V$_8$N [P4$_2$/mnm], (1 0 0) face, d$_{slab}$ = 4.3 Å by r2SCAN -> γ$_{surf}$ 2.97 J/m²
La$_2$GeI$_2$, atomically thin sheet by vdW-DF3-opt1 -> EA 4.63 eV
NbWS$_2$Se$_2$ [Cm], phosphorus incorporated on the sulfur sublattice (site 3 of 4), 1 out of 8 by rVV10 (remark: doubtful: it relaxed to a cell whose proportions differ from the given one's by over 8%) -> mean density of states in a window of roughly ±0.4 eV centred on E$_F$ 0.501 states/eV per atom
Y$_2$O$_3$ [R$\bar{3}$c] by r2SCAN -> B$_0$ 148 GPa [experimental value: Y2O3 (Ia-3): bulk modulus = 145 GPa]
ordered Sn$_{0.2}$Ge$_{0.8}$ [C2/m], neutral germanium vacancy (site 4 of 4), 30-site supercell by r2SCAN -> average nearest-neighbor outward relaxation at the defect site -0.289 Å, maximum displacement of a host atom from its unrelaxed position 0.452 Å
Ba$_2$CoN$_2$, slab model of the (001) surface, approximately 13 Å thick, indexed in the ordered unit cell, with C on the outermost N sites by PBEsol+DMFT -> maximum dynamically screened moment of a d shell in the paramagnetic state 1.735 Bohr magnetons, max. instantaneous d moment 2.066 Bohr magnetons
Nb$_2$In [P2$_1$/m] by HSEsol -> volume per atom 18.4 Å³/atom
KNa$_2$Sb [Fm$\bar{3}$m] by MS0 -> enthalpy of formation -0.47 eV atom⁻¹
Mg2Cd2SeTe3 [Amm2] by r2SCAN -> B$_0$ 41 GPa
Hf2Co3Al [P63/mmc] by PBEsol -> lattice parameter a 5.000 Å, lattice parameter c 7.578 Å, density 11.35 g/cc, mean NN distance 2.519 Å, min. internuclear distance 2.412 Å
InGa$_5$Al$_2$P$_8$ [Pm], neutral indium-on-gallium antisite (site 4 of 5), 32-atom supercell, referenced to the pure elements by PBEsol -> ΔE$_f$ 0.58 eV
Mn$_4$FeGe$_3$ [P$\bar{3}$1m] by HSE03 -> mean density of states in a window of roughly ±0.4 eV centred on E$_F$ 0.325 states/eV per atom, spin polarization P close to the Fermi level -23.92 %, largest local magnetic moment (spin contribution) 3.798 Bohr magnetons